According to r²SCAN+rVV10, a wurtzite Al0.86Sc0.14N(0001) capacitor with short-circuited Mo(111) electrodes (8 cation planes thick, ordered alloy with zigzag chains of the rarer cation, bcc Mo strained to fit the film, abrupt single-domain model, at the interface that the polarization points toward) (remark: not checked against measurements; the electrode is strained by up to 5.8%) has a N_contacts/A for Sc(film)–Mo(electrode) of 11.5 per nm², a minimum Sc(film)–Mo(electrode) interatomic distance d_min of 2.88 angstrom and an average Sc–Mo contact length (Sc in the film, Mo in the electrode) of 3.27 angstrom.